Simulation summary

hybrid DFT (HSE06) predicts that Ba6Y2Al4O15 (P2/c) has a calculated least direct gap of 5.55 eV.

r2SCAN+rVV10 predicts that the (011) surface of La2Cu2Al (Immm) has a work function of 2.6 eV.

DFT (r2SCAN) predicts that Y5Pb3 (P63/mcm) has a mean energy of a set of vacancies of 1.61 eV.

DFT (r2SCAN) gives Nb₂Si (niobium silicide) (Pnma) a volume of 16 Å³/atom.

the study of adsorption in BEEF-vdW (on RPBE's structures) predicts that the (11-21) surface of Ru2IrO6 (P321) has a spread of the adsorption energy of H over BEEF-vdW's ensemble of 0.18 eV, a spread of the adsorption energy of S over BEEF-vdW's ensemble of 0.22 eV and a spread of the adsorption energy of H less that of S over BEEF-vdW's ensemble of 0.16 eV.

DFT (r2SCAN) gives the (11-20) surface of CeCo4B (P6/mmm) a work function of 3.9 eV.

the study of adsorption in HSE06 (starting from r2SCAN's structures) predicts that the (111) surface of W2N3 (Cm) has an adsorption energy of O by HSE06 of -1.055 eV.

DFT (r2SCAN) gives the (112) facet of HfMoGe (hafnium molybdenum germanide) (Pnma) a surface energy of 2.1 J/m2.